Calculated properties

Task: estimate the HSE06 on r²SCAN geometries result for a Zn atom (bonded to 4 O; 3.95 Å from the defect) at an O vacancy holding one H (charge +1; as H on metal; the missing O was bonded to 2 Ga and 2 Zn; nearest metals Zn at 1.6 Å, Zn at 2.2 Å, Ga at 2.3 Å, Ga at 2.6 Å and Ga at 3.5 Å) in amorphous InGaZnO$_4$ cooled from the melt at 3 K/ps (remark: such values missed their lab check; a learned potential made the glass).
Answer: quadrupole coupling C_Q of ⁶⁷Zn -14.3 MHz